Task: estimate the LDA result for a bilayer of H-MoSTe (Te-Mo-S from the bottom) on H-MoSTe (S-Mo-Te from the bottom) in AbA AcA stacking (sites labeled bottom to top, uppercase for anions and lowercase for cations) (remark: not checked against measurements).
Answer: relative stacking energy (AbA BaB set to zero) 87.68 meV per unit cell and vdW gap d_vdW (atomic plane to atomic plane) 4.159 angstrom